| Formula | Case | Method | Remark | Interstitial segregation energy from bulk WSi2 at the lowest-energy segregation site (negative if exothermic) [eV] |
|---|---|---|---|---|
| F interstitial at the coincidence-site-lattice interface between tetragonal WSi2(110) and Ti-terminated TiN(111) | solute coverage 1 atom per 0.71 nm², 4:9 coincidence cell, 0.2° rotation, TiN strained 1.2% and 0.4% | RPBE | not checked against measurements; an idealized interface, with no sites tried inside the TiN | -4.07 |